First-principles data

| Crystal | Symmetry | System | Theory | Remark | Result | lab value |
|---|---|---|---|---|---|---|
| tetragonal Pt-Mn compound PtMn | P4/mmm | - | r2SCAN meta-GGA | not the ground state | density of states within about 0.4 eV of the Fermi level 0.251 states/eV per atom; spin polarisation near the Fermi level -0.47 %; largest spin moment on one atom 4.175 μB | ordered moment 4.3 μB (for Mn, atomically ordered) |
| Ba2Ag | I4/mmm | (100) surface, 12.2 Å film | N12 | - | density of states within about 0.2 eV of the Fermi level 1.019 states/eV per atom | - |
| monoclinic Zn8SSe4Te3 | Pm | neutral missing zinc atom (v_{Zn}) (site 6 of 8), 32-atom cell, from the pure elements | DFT (PBEsol) | doubtful | formation energy 2.7 eV | - |
| trigonal WNb2Si3C6 | P3m1 | arsenic-on-carbon substitution (As_{C}) (site 1 of 6), 1 in 24 | DFT (PBEsol) | - | density of states within about 0.4 eV of the Fermi level 0.293 states/eV per atom | - |
| tetragonal titanium chromium germanide (Ti4CrGe3) | I4/mcm | - | DFT (PBEsol) | - | volume 15 Å³/atom | - |
| triclinic Cu2As2ClF9 | P1 | far pair | LDA+U | not the ground state; doubtful: it includes the strain energy of another functional's geometry | interaction energy of the pair (negative for attraction) -0.113 eV | - |
| tetragonal Hf-Zr-Ga compound HfZrGa2(100) surface | I-4m2 | 9.6 Å film | r2SCAN meta-GGA | - | mean distance to the nearest neighbour 2.632 Å; distance between the film's outermost nuclei 8.053 Å; shortest distance between two atoms 2.487 Å | - |
| rhombohedral zirconium oxide (Zr3O2) | R-3c | - | SevenNet-l3i5 (machine-learned potential) | - | volume 15 Å³/atom | - |